[HSE] hydrogen interstitial (H_i) in a-In-Ga-Sn-O with In:Ga:Sn = 4:1:1, per-site values, averaged (remark: a learned potential made the glass; not checked against measurements; the RPA puts such levels lower in energy; some of its traps are shallow in r2SCAN, and may ionise in a larger cell): transition level ε(1+/1-) measured down from the CBM = -1.06 eV, position of the +1/-1 charge-state transition below the conduction band bottom, once each charge state has taken any downhill hop = -1.05 eV
[HSE06 (relaxed in HSE06)] fluorine-on-oxygen substitutional defect in amorphous indium-gallium-zinc oxide (In:Ga:Zn molar ratio of 10:1:1), where the host O had one 2.03 Å bond to Zn and three bonds to In of 2.13, 2.16 and 2.37 Å (remark: a learned potential made the glass; not checked against measurements; one site in one model; one of its charges may have a lower form; includes a lasting rearrangement of the glass): transition level ε(1+/1-) measured down from the CBM = -0.72 eV
[r²SCAN with HSE06 band edges + a hydrogenic model with r²SCAN's band mass] wurtzite InN in P6_3mc, no. 186, B(i) center (remark: an unsure finite-size correction; a lower state may be missing; this method missed its lab check): transition level ε(2+/1+) measured down from the CBM = 0.02 eV, transition level ε(1+/0) measured down from the CBM = 0.01 eV
[HISS] oxygen interstitial (O_i) in a-In-Ga-Zn-O with In:Ga:Zn = 2:1:2, site hosting a peroxide anion at net defect charge 0, cation–O distances 1.88 Å (Ga) and 2.24 Å (In) for one atom, 2.19 and 2.24 Å (both In) for the other (remark: a learned potential made the glass; not checked against measurements, and a related check on crystals missed; one site in one model; includes a lasting rearrangement of the glass): transition level ε(0/2-) measured down from the CBM = 1.21 eV, transition level ε(0/2-) measured from the VBM = 1.96 eV